{"compound": "zinc blende BeO with Zn on 41.7% of the cation sites", "system": "stress-free, one quasi-random Be28Zn20O48 cell", "method": "GGA-PBEsol", "remark": "not checked against measurements", "a [Å]": 4.107}
{"compound": "Ru(0001), with a quarter layer of O in hcp hollows (2×2)", "system": "band of the rock of CH3 bonded to Al (mixed with the rock of CH3 bonded to Al and Ru; Al-C stretch of CH3 bonded to Al; the higher in wavenumber of 2 such; one mode per cell) at the reacting site after the step AlMe3 → AlMe2* + Me*, simulation cell of 1.0 nm²", "method": "GGA-PBEsol", "remark": "such values missed their lab check in r2SCAN+rVV10; the product may have lower forms", "ω_harm [cm^-1]": 672}
{"compound": "baddeleyite-type hafnium(IV) oxide", "system": "Al dopant on a Hf site, charge state -1", "method": "PBEsol (partly with r²SCAN force constants) + T-matrix", "remark": "not checked against measurements; the defect's scattering is probably a little low; a charged defect's resonance can depend on the cell's size; the host's anharmonic force constants fit less well than usual", "lowest frequency of resonant phonon scattering, identified from phase shifts, sharp or broad [THz]": 4.2}
{"compound": "amorphous Ga₂O₃ (a-Ga₂O₃)", "system": "O atom (bonded to 3 Ga; 3.32 Å from the defect) at an O vacancy (charge 0; the missing O was bonded to 3 Ga; nearest metals Ga at 1.4 Å, Ga at 1.7 Å, Ga at 2.3 Å, Ga at 3.3 Å and Ga at 3.4 Å)", "method": "r²SCAN", "remark": "such values missed their lab check; a learned potential made the glass; includes a lasting rearrangement of the glass", "¹⁷O QCC (C_Q) [MHz]": 5.54, "η (EFG)": 0.24}
{"compound": "reaction [Ru(C₃H₄N₂)(H₂O)₅]²⁺ + C₃H₄N₂ ⇌ [Ru(C₃H₄N₂)₂(H₂O)₄]²⁺ + H₂O in aqueous solution", "system": "ligand, in any protonation state: imidazole", "method": "r²SCAN-D4/SMD//B3LYP-D4 with 12 explicit outer waters", "remark": "the same calculation in ωB97M-V/SMD missed its lab check; the method's mean absolute error on like measurements is 2.9 log units", "log10 K_assoc at T = 25 °C": 10.6}
{"compound": "wurtzite gallium mononitride", "space_group": "P6₃mc, #186", "system": "Fe–Mg complex (Fe_Ga–Mg_Ga), charge -1, Cs symmetry, local vibrational mode: the 3rd highest of 3, in a phonon gap", "method": "r²SCAN", "tilt of the defect Mg atom's oscillation direction away from the c-axis [degrees]": 7}
{"compound": "the reaction Sc(Me-amd)Cp2* → Sc(Me-amd)(Cp)* + (Cp)* on Al/Sc-terminated Al3Sc(111) precovered with 6.9 CH3 per nm²", "system": "2.03 nm² cell, Me-amd: N,N'-dimethylacetamidinate", "method": "harmonic transition-state theory on RPBE//rev-vdW-DF2", "remark": "only an estimate, as no saddle converged; may be too fast, as any rise to the separated fragments isn't counted", "log10 of the reactive uptake coefficient at 300 °C, excluding site blocking by the layer": -38.8}
{"compound": "Zn2SnO4", "space_group": "P4122", "system": "K on Zn's site, on the 4c site with 4 O neighbours at a mean 1.99 Å", "method": "DD-RSH-CAM", "remark": "a lower state may be missing; a further charge may be stable; this method missed its lab check", "maximum stable charge state, q_max [e]": 1, "lowest stable charge state [e]": -1}
{"compound": "elementary step HCHO* + * → CH₂* + O* on Rh(100)", "method": "harmonic transition-state theory on optB88-vdW//rev-vdW-DF2", "remark": "the same calculation in rev-vdW-DF2 missed its lab check on barriers", "log10 k_fwd (s⁻¹) at 200 °C": 3.0, "log10 k_fwd (s⁻¹) at 300 °C": 4.8, "log10 k_fwd (s⁻¹) at 400 °C": 6.1, "log10 k_b (s⁻¹ per site, unit coverages) at 300 °C": 3.6, "log10 of the fraction of gas-phase collisions with the surface that lead to reaction at 300 °C": -0.4}
{"compound": "ceria (CeO2)", "space_group": "Fm-3m", "system": "Sr on Ce's site, in the growth that favours it most, with chemical potentials relative to the elements of -4.96 eV for Sr and -8.97 eV for Ce", "method": "r²SCAN with HSE06 band edges", "remark": "not checked against measurements", "energy of formation for net charge +2 with the electron chemical potential at the VBM [eV]": 1.29, "energy of formation for net charge 0 with the electron chemical potential at the VBM [eV]": 2.80, "energy of formation for net charge -2 with the electron chemical potential at the VBM [eV]": 4.76, "formation energy for E_F in the middle of the band gap [eV]": 1.13}
{"compound": "clean ZrN(100) surface", "system": "etch step CH3F(g) → CH3 (on 1 Zr) + F (on 1 Zr) (CH3F breaking its C-F bond), cell area 1.36 nm²", "method": "transition-state theory on RPBE//r²SCAN+rVV10", "remark": "not checked against measurements", "log10 r (r in s⁻¹ per free site) from the gas phase at 1 Torr, 25 °C": -3.9, "log10 r (r in s⁻¹ per free site) from the gas phase at 1 Torr, 250 °C": -0.8, "log10 r (r in s⁻¹ per free site) from the gas phase at 1 Torr, 600 °C": 1.1}
{"compound": "titanium disilicide", "space_group": "Cmcm, #63", "system": "V_Ti–P complex, phosphorus with 8 Si in its first coordination shell", "method": "r²SCAN", "remark": "rough, from a coarse k-mesh", "V_rel [Å3]": 7.7}
{"compound": "amorphous Ga-Zn-O with Ga:Zn = 1:2", "system": "Ga atom (with a share of the trapped electrons; neighbours O at 1.91 and 1.93 Å; nearest metal Zn at 2.57 Å; 2.3 Å from the defect) at an O vacancy holding one H (charge -1; as H on metal; the missing O was bonded to 1 Ga and 3 Zn; nearest metals Zn at 1.8 Å, Zn at 1.9 Å, Ga at 2.3 Å, Zn at 2.4 Å and Zn at 3.3 Å)", "method": "HSE06 ΔSCF on r²SCAN geometries", "remark": "not checked against measurements; a learned potential made the glass; metals trap two of the electrons, and in HSE06 such forms are almost never as stable as charge +1; includes a lasting rearrangement of the glass; without the cell's charged background, about 0.2 eV higher per unit of positive charge", "Ga 2p BE shift vs. mean Ga BE of the defect-free film [eV]": 0.09}
{"compound": "reactant complex of the gas-phase reaction Hf(CH3O)3Cp + SiH(OSiH3)3 → HfH(CH3O)3 + Si(OSiH3)3(cyclo[CHCHCHCHCH])", "system": "singlet; second reactant: a molecular model of a hydride; surface modeled: silica", "method": "ωB97X-D3(BJ)", "r_Hf–C (bond cleaved in the reaction) [Å]": 2.49, "hafnium-carbon bond order from Mayer analysis for the bond that the reaction breaks": 1.75, "r_Si–H (bond cleaved in the reaction) [Å]": 1.47, "silicon-hydrogen bond order from Mayer analysis for the bond that the reaction breaks": 0.97, "Hf–H distance (bond formed in the reaction) [Å]": 3.50, "Hf-H Mayer bond order (bond formed by the reaction)": 0.00}
{"compound": "mono-H-terminated Si(111), one H per top-layer Si", "system": "etch step Cl2(g) → Cl (on a further Si) + Cl (on a further Si), with the surface's Si-Si and Si-Si parted, and Si-H formed (the first reaction of Cl2 near the Si-Si back bond of (*Si)SiCl3; once the site has reacted with 2 HCl), cell area 1.15 nm²", "method": "r²SCAN+rVV10", "r‡(Cl-Cl), bond cleaved in the reaction [Å]": 2.44, "lower bound for the TS imaginary mode (magnitude) [cm^-1]": 319}
{"compound": "otherwise hydrogen-terminated 4H-SiC(0001̄) surface", "system": "reaction F* + H* → HF(g) (recombinative desorption) at two neighbouring top atoms (C-F and C-H), simulation cell of area 0.98 nm²", "method": "rev-vdW-DF2//r²SCAN+rVV10", "remark": "r2SCAN+rVV10 missed its lab check on barriers; a spin crossing wasn't calculated", "E_a [eV]": 2.78, "transition-state energy relative to the adsorbed products [eV]": 0.30, "overall activation energy (maximum energy increase from any state to any later state, including desorption) [eV]": 2.93}
{"compound": "reaction Al(Me-amd)I* → AlI* + Me-amd* on Al-terminated Ni2Al3(10-11)", "system": "Me-amd: N,N'-dimethylacetamidinate", "method": "harmonic transition-state theory on rev-vdW-DF2", "remark": "this method missed its lab check on barriers", "log10 k_fwd (s⁻¹) at 200 °C": 5.8, "log10 k_fwd (s⁻¹) at 300 °C": 7.3, "log10 k_fwd (s⁻¹) at 400 °C": 8.3, "log10 k_b (s⁻¹ per site, unit coverages) at 300 °C": 6.1}
{"compound": "gold dialuminide", "space_group": "Fm3̄m, #225", "system": "vacancy-mediated migration of Rh, Al-site species + V_Al pair, chemical-potential range cut off by elemental precipitation or spontaneous vacancies, stability against other compounds not imposed", "method": "RPBE on r²SCAN geometries", "remark": "the same calculation in r2SCAN missed its lab check; diffusion in real samples may be far faster", "Q with thermal equilibrium vacancies (Au-rich limit) [eV]": 1.51, "Q with thermal equilibrium vacancies (Al-rich limit) [eV]": 2.14}
{"compound": "zinc-blende SiGe", "space_group": "F-43m", "system": "Cr on Si's site, an ordered alloy, charge -1, spin 3/2, about C3v symmetry, nucleus: Si with 4 Ge at 2.40 to 2.41 Å, 3.91 Å from the atom with the most spin, mean of 6 alike", "method": "HSE06", "remark": "may be spin-contaminated", "spin density integrated over the atom's Voronoi cell [electrons]": -0.016, "PAW-sphere s spin population of the atom [electrons]": 0.001, "p contribution to the site's PAW-sphere spin magnetisation [electrons]": -0.003, "d contribution to the site's PAW-sphere spin magnetisation [electrons]": -0.002}
{"compound": "Sn at the Σ5 (310)[001] symmetric tilt grain boundary in fcc Ir", "system": "1.07 solute atoms per nm²", "method": "RPBE", "remark": "the same calculation in r2SCAN missed its lab check", "E_seg at the most stable site (reference: most stable site in bulk Ir, negative = bound) [eV]": -1.14}
{"compound": "amorphous In-Ga-Zn oxide (In:Ga:Zn = 5:1:6)", "system": "O atom (bonded to 4 Zn; 3.81 Å from the defect) at interstitial H (charge -1; as a hydroxyl; nearest metals Zn at 2.3 Å, Zn at 2.6 Å, In at 2.7 Å, In at 2.9 Å and In at 2.9 Å)", "method": "LAK on r²SCAN geometries", "remark": "such values missed their lab check; a learned potential made the glass; it may ionize in a larger cell; metals trap two of the electrons, and in HSE06 such forms are almost never as stable as charge +1; includes a lasting rearrangement of the glass", "¹⁷O QCC (C_Q) [MHz]": -1.91}
{"compound": "wurtzite ZnO", "space_group": "P63mc", "system": "N on O's site next to interstitial H, net spin 1 μB at charge +1 and 0 μB at charge 0, in a metastable form at charge +1", "method": "HSE06", "(+/0) donor level above the valence band [eV]": 0.20, "(+/0) donor level below the conduction band [eV]": 2.34}
{"compound": "hexagonal La2O3", "space_group": "P-3m1", "system": "Ni on La's site, net spin 2 μB at charge -1 and 1 μB at charge -2, in a metastable form at charge -2", "method": "HISS", "remark": "it has rearranged away from the named sites; the host also self-traps holes; such values missed their lab check", "vertical transition energy for radiative hole capture, initial charge state -2 [eV]": 2.67}
{"compound": "ZB gallium monoarsenide", "system": "S–H complex (S_As–Hᵢ), overall spin moment 0 μB when the defect charge is +2, 1 μB when it is +1, metastable arrangement when it is +1", "method": "DD-r²SCAN", "remark": "one charge is never the lowest (negative U); the pair isn't bound at some charges; such values missed their lab check", "emission bandwidth at 0 K for hole capture by a center of charge +1 [eV]": 0.20}